Computed values

When AlNiLa (P-62m) is calculated with DFT-PBEsol, the DOS within ~0.2 eV of EF is 0.755 states/eV per atom.